Ga dangling bond backed by two As atoms and one O atom near the Al2O3 interface with the cation-terminated (001) face of In0.5Ga0.5As, 0.5 Å into the In0.5Ga0.5As from interface 1, the upper cation-terminated (001) face of In0.5Ga0.5As against Al2O3, total charge 0, reaction: Ga• + HF → Ga-F + H by HSE06 (remark: one path at one site in one model; the released atom ends up bonded, not free; an end point may not be fully relaxed; the path dips below its start; the reactants have a lower arrangement; not checked against measurements) → initial-state energy relative to the isolated neutral dangling bond and gas-phase HF -0.27 eV
Ge dangling bond bonded to two Si atoms and one Ge atom near the interface between SiO2 and fully relaxed Si0.5Ge0.5(001), 1.4 Å into the Si0.5Ge0.5 from interface 1, total charge 0, reaction: Ge• + HF → Ge-F + H by HSE06 (remark: one path at one site in one model; the released atom ends up bonded, not free; not checked against measurements) → initial-state energy relative to the isolated neutral dangling bond and gas-phase HF -0.06 eV, energy at the top of the minimum-energy path relative to the unreacted neutral dangling bond and isolated HF 1.74 eV, formation energy of the final state from the neutral dangling bond and gas-phase HF 0.59 eV
a Ge dangling bond (backed by three O) near the interface of nitrided GeO2 on Ge(001), 5.1 Å into the amorphous GeO2 from interface 1, total charge 0, reaction: Ge• + HF → Ge-F + H by RPBE (remark: one path at one site in one model; the released atom ends up bonded, not free; not checked against measurements) → initial-state energy relative to the isolated neutral dangling bond and gas-phase HF 0.07 eV, energy at the top of the minimum-energy path relative to the unreacted neutral dangling bond and isolated HF 1.76 eV, formation energy of the final state from the neutral dangling bond and gas-phase HF 0.19 eV